- trigonal In2GaSbAs2 (space group P3m1): PET-OMAD-S (machine-learned potential) volume 28 Å³/atom
- triclinic Zr3Ge3Si6N16 (space group P1): PBEsol volume 12 Å³/atom
- cubic ordered Sn0.125Si0.375Ge0.5 (space group P-43m): r2SCAN volume 23 Å³/atom
- CeZrNi4 (space group F-43m), -2% biaxial strain in the (001) plane: PET-OMat-S (machine-learned potential) volume 15 Å³/atom